Computed values

Zr2CI2 (space group P-3m1) | phonons alone in PBEsol, at 300 K | electron mean free path at 300 K: 21.8 nm
RuYPO (space group P4/nmm) | phonons alone in PBEsol, at 300 K | electron mean free path at 300 K: 6.0 nm
MgHfH4 (space group P4/mmm) | phonons alone in PBEsol, at 300 K | electron mean free path at 300 K: 10.1 nm
Sn3Ir2OsTh3 (space group P-62m) | phonons alone in PBEsol, at 300 K | electron mean free path at 300 K: 5.6 nm